1. nickeline (NiAs) in P63/mmc: PBE density 7.64 g/cm³, cohesive energy 4.14 eV/atom, states at Fermi level 0.58 per eV per atom; vs measured: density = 7.78 g/cm³
2. lithium nitridoferrate(III) in P1, #1: r2SCAN largest atomic moment 3.16 μB, magnetisation 0.00 T, lead of parallel spins over the best other order -512.5 meV per magnetic atom
3. sodium yttrium bromide in P2<sub>1</sub>/c, #14: r2SCAN+rVV10 volume 29 Å³/atom
4. AgErSe<sub>2</sub> in R-3m, #166: r2SCAN+rVV10 density 7.70 g/cm³, energy above competing phases 35 meV/atom; vs measured: AgErSe2 (P212121): density = 7.32 g/cm³ (directly measured, not X-ray density)
5. LiCu<sub>2</sub>TaSe<sub>4</sub> in P-42m, #111: vdW-DF-cx energy of formation -0.6 eV/atom
6. IrSe<sub>2</sub>Br in Pnma, #62: r2SCAN+D4 energy of formation -0.3 eV/atom
7. ScSi3 in Pm-3m: PBE density 3.43 g/cm³, energy above competing phases 215 meV/atom, cohesive energy 4.65 eV/atom, states at Fermi level 0.57 per eV per atom
8. palladium difluoride in P-31m, #162: r2SCAN, from the elastic constants longitudinal sound speed of a polycrystal 4.57 km/s, shear sound speed of a polycrystal 2.02 km/s, Debye temperature from the elastic constants 278 K
9. Cs<sub>2</sub>RuO<sub>2</sub>Cl<sub>4</sub> in I4/mmm, #139: PBE energy of formation -1.3 eV/atom
10. Cs<sub>3</sub>InO<sub>3</sub> in C2/m, #12: r2SCAN volume 25 Å³/atom
11. Sc2V2O7 in C2/m: r2SCAN+U density 3.60 g/cm³, energy above competing phases 18 meV/atom
12. CoAsTe in P212121: r2SCAN density 7.86 g/cm³, energy above competing phases 19 meV/atom, cohesive energy 3.49 eV/atom, states at Fermi level 0.18 per eV per atom